Calculated properties

According to OFR2, the (100) surface plane of ZnAlNO (Pca2_1, No. 29) (13.7 Å thick film) has an E_vac − E_VBM of 5.41 eV.